Compound	Symmetry	Case	Method	Result
Mg3CuO4	Pm-3m	gallium-for-copper substitution, 1/4 substitution	DFT (PBEsol)	a-axis length 4.213 Å; average distance from the dopant site to its 6 nearest neighbors 1.999 Å; relative change in volume per atom 1.075 %
Ga3PAs2	Imm2	(100) face, 7.9-Å-thick slab	DFT (PBEsol)	mean NN distance 2.369 Å; slab thickness between the outermost nuclei 6.491 Å; minimum atomic pair distance r_min 2.325 Å
Mn2CoZnF8	P2/m	-	DFT (PBE)	calculated density 4.136 g/cm³; mean NN distance 2.077 Å; a-axis length 4.866 Å; b-axis length 3.276 Å; c 9.727 Å; interaxial angle β in the conventional cell 90.35 degrees
Zr2N	P42/mnm	(001) surface, 4.9 Å film	DFT-LDA	density of electronic states g(E) within roughly 0.2 eV on either side of the Fermi level 0.976 states/eV per atom